First-principles data

r2SCAN-D4//ωB97X-D3(BJ) run on gas-phase dissociative electron attachment e⁻ + AlCl2(NMe2) → AlCl(NMe2) + Cl⁻ (remark: not checked against measurements) finished: thermochemical reaction threshold ΔE(0 K) = 1.43 eV
r2SCAN-D4//ωB97X-D3(BJ) run on gas-phase dissociative electron attachment e⁻ + SiH2(OEt) → SiH(OEt)⁻ + H (remark: not checked against measurements) finished: thermochemical reaction threshold ΔE(0 K) = 1.96 eV